DFT results

r²SCAN on r²SCAN+rVV10 geometries gives the reaction B-O + H2O → B-OH + H-O of one molecule with one B-O bond in BSG oxide with a 4:15 B-to-Si atomic ratio (simulation cell Si30B8O72) (one bond chosen for product stability, 1.37 Å long, coordination 3 O at the attacked B and 2 B at the leaving O, angle at that O 130°) (remark: the same calculation in r2SCAN+rVV10 missed its lab check on reaction energies; the glass is a bond-switching model) a reaction energy (from the free gas and the empty glass, negative if favourable) of -0.71 eV.